monoclinic zirconia in P2_1/c, pair made of a Si-for-Zr substitution and a Si-for-Zr substitution, charge +1, spin 1/2, about C1 symmetry, nucleus: O with 2 Si at 1.66 to 1.88 Å and 1 Zr at 2.37 Å, 4.26 Å from the atom with the most spin by HSE => smallest-magnitude principal value of the ¹⁷O hyperfine tensor 1.13 MHz, oxygen-17 hyperfine interaction tensor eigenvalue with the middle absolute value 1.22 MHz, ¹⁷O principal hyperfine coupling constant (largest in magnitude) -9.51 MHz, core-polarisation term of the isotropic ¹⁷O HFCC 2.86 MHz
hafnium oxide (HfO2) in Pca2_1, pair made of an Y-for-Hf substitution and the H interstitial, charge -1, spin 1/2, about C1 symmetry, nucleus: O with 4 Hf at 2.12 to 2.25 Å and 1 H at 2.32 Å, 2.32 Å from the atom with the most spin by HSE (remark: this charge is never the stable one; the electron may be partly the host's own) => smallest-magnitude principal value of the ¹⁷O hyperfine tensor -12.0 MHz, oxygen-17 hyperfine interaction tensor eigenvalue with the middle absolute value -12.0 MHz, ¹⁷O principal hyperfine coupling constant (largest in magnitude) -33.7 MHz, core-polarisation term of the isotropic ¹⁷O HFCC 5.57 MHz
HfZrO4 in Pc, Ta on Hf's site next to a vacancy of O, polar orthorhombic phase, Hf and Zr in alternate (001) planes, charge -2, spin 1/2, on the O site with 1 Hf and 2 Zr at a mean 2.11 Å, about C1 symmetry, nucleus: O with 2 Hf at 2.13 to 2.24 Å and 2 Zr at 2.16 to 2.24 Å, 5.15 Å from the atom with the most spin by HSE => smallest-magnitude principal value of the ¹⁷O hyperfine tensor -6.33 MHz, oxygen-17 hyperfine interaction tensor eigenvalue with the middle absolute value -6.50 MHz, ¹⁷O principal hyperfine coupling constant (largest in magnitude) -10.2 MHz, core-polarisation term of the isotropic ¹⁷O HFCC 0.83 MHz
quartz (silica) in P3_221, pair made of a Hf-for-Si substitution and a S-for-O substitution, charge +3, spin 1/2, about C1 symmetry, nucleus: O with 2 Si at 1.62 to 1.63 Å, 2.78 Å from the atom with the most spin by HSE => smallest-magnitude principal value of the ¹⁷O hyperfine tensor -12.6 MHz, oxygen-17 hyperfine interaction tensor eigenvalue with the middle absolute value -12.7 MHz, ¹⁷O principal hyperfine coupling constant (largest in magnitude) -30.0 MHz, core-polarisation term of the isotropic ¹⁷O HFCC 4.30 MHz
rock-salt magnesium oxide, pair made of a Ga-for-Mg substitution and a Li-for-Mg substitution, charge +1, spin 1/2, about Cs symmetry, nucleus: O with 5 Mg at 2.14 to 2.22 Å and 1 Li at 2.31 Å, with the most spin by HSE (remark: HSE06, which gave the structure, may spread the hole too far) => smallest-magnitude principal value of the ¹⁷O hyperfine tensor 64.9 MHz, oxygen-17 hyperfine interaction tensor eigenvalue with the middle absolute value 65.0 MHz, ¹⁷O principal hyperfine coupling constant (largest in magnitude) -244 MHz, core-polarisation term of the isotropic ¹⁷O HFCC 86.7 MHz
rutile titanium dioxide, Ir-for-Ti substitution, charge +3, spin 1, about D2h symmetry, nucleus: O with 3 Ti at 1.94 to 1.98 Å, 3.54 Å from the atom with the most spin, mean of 4 alike by HSE (remark: the ground state is unsure) => smallest-magnitude principal value of the ¹⁷O hyperfine tensor -0.26 MHz, oxygen-17 hyperfine interaction tensor eigenvalue with the middle absolute value -1.42 MHz, ¹⁷O principal hyperfine coupling constant (largest in magnitude) -2.69 MHz, core-polarisation term of the isotropic ¹⁷O HFCC 0.86 MHz